Au(111) on YF3(010) (β-YF3 structure) / r2SCAN+rVV10 with HSE06 band edges / φBn: 4.51 eV
rhombohedral LaCuO₂(01-12) on a hexagonal InN(11-20) substrate / r2SCAN+rVV10 with HSE06 band edges / hole barrier from the film into the substrate: -0.367 eV / electron barrier from the substrate into the film: 2.76 eV